Simulation summary

[r2SCAN meta-GGA] Ba5Ti2N6 in P-1, no. 2: density = 5.50 g/cm^3, energy relative to competing phases = -51 meV/atom, cohesive energy E_c = 4.94 eV/atom
[r2SCAN meta-GGA] AgHg2AlTe4 in I-42m, face: (0 0 1): A({001})/A_total from the Wulff construction = 35 %
[r2SCAN+rVV10] Sc3CoC4(100) in Immm, no. 71: WF = 3.77 eV
[DFT (PBEsol)] YRh2Ge2 in I4/mmm, no. 139: γ (most stable face and termination) = 1.33 J/m²
[r2SCAN+U] V7(PO4)6 in P-1, no. 2: E_f = -2.52 eV/atom
[r2SCAN meta-GGA] Hf4InC3 in P63/mmc, no. 194: surface energy γ of the lowest-energy face in its most stable termination at the carbon-rich limit = 0.90 J/m², WF of the most easily formed facet in its most stable termination at the carbon-rich chemical potential limit = 4.20 eV
[HSE06 hybrid DFT] AgVTeO6 in P-31c, no. 163: calculated lowest direct bandgap = 1.36 eV, calculated band-gap energy (incl. SOC) = 1.08 eV
[r2SCANh] Bi16Sc15InO48 in R3, no. 146: E_f = -2.47 eV/atom
[r2SCAN meta-GGA] Nb4WSi3 in I4/mcm, no. 140: ΔE_O* (r2SCAN) = -2.451 eV
[a learned potential, on slabs that it relaxed and DFT didn't] CsTi2OTe2 in P4/mmm, no. 123: area-weighted surface energy of the Wulff shape (MLIP-relaxed slabs, no DFT relaxation) = 0.59 J/m², area fraction of the dominant facet family in the Wulff shape (MLIP-relaxed slabs, no DFT relaxation) = 40 %, Wulff shape flatness (MLIP-relaxed slabs, no DFT relaxation) = 1.9, Wulff shape elongation (MLIP-relaxed slabs, no DFT relaxation) = 1, Wulff particle sphericity Ψ (surface slabs relaxed by a machine-learning force field, not DFT) = 0.87
[r2SCAN meta-GGA] UPt4 in Imma, no. 74: E_f = -0.72 eV/atom
[r2SCAN meta-GGA] Cu24Ti3IrMo4Se32 in Cm (remark: the magnetic order is undecided): maximum on-site magnetic moment = 0.24 μ_B, net magnetization = 0.01 T, absolute value of the spin polarization at E_F = 88 %, ferromagnetic stabilization energy relative to the lowest competing magnetic order = 0.0 meV per magnetic atom